Computed values

Compound  Symmetry  Method  Bulk modulus [GPa]
orthorhombic intermetallic V6CrRu  Cmmm  r2SCAN meta-GGA  225
Pd5Sn  Cmmm  r2SCAN meta-GGA  172
LaCoRuP2  I-4m2  r2SCAN meta-GGA  133
MgPt7Bi2P2  I4/mmm  r2SCAN meta-GGA  145
orthorhombic Ti4CoC2 (titanium cobalt carbide)  Cmcm  r2SCAN meta-GGA  192
monoclinic Au1 S1 Te2 Y4  P2/m  r²SCAN+rVV10  70
orthorhombic intermetallic NbV6Mo5  Cmmm  r2SCAN meta-GGA  225
antifluorite Rb2S  Fm-3m  r²SCAN+rVV10  19